formula & system & functional & remark & result \\
\hline
In/Y co-substituted wurtzite AlN with cation-site fractions of 12.5% In and 12.5% Y & zero stress, one Al$_{36}$In$_6$Y$_6$N$_{48}$ special quasirandom structure (SQS) & r²SCAN & not checked against measurements & unit-cell edge length a 3.248 Å; cell length c 5.155 Å \\
rs-Ga$_{0.75}$Sc$_{0.25}$N with 12.5 cation% B & zero stress, one Ga$_{30}$Sc$_{12}$B$_6$N$_{48}$ special quasirandom structure (SQS) & r2SCAN+rVV10 & not checked against measurements & unit-cell edge length a 4.311 Å \\
wurtzite Al0.75Sc0.25N with La on 8.33% of the cation sites & (0001) film at +2% biaxial strain, one quasi-random Al32Sc12La4N48 cell & r2SCAN+rVV10 & not checked against measurements & unit-cell edge length a 3.358 Å; cell length c 4.985 Å \\
wurtzite-type BeO with zinc substituted on 33.3% of the cation sites & zero stress, one Be$_{32}$Zn$_{16}$O$_{48}$ special quasirandom structure (SQS) & r2SCAN+rVV10 & not checked against measurements & unit-cell edge length a 2.867 Å; cell length c 4.649 Å \\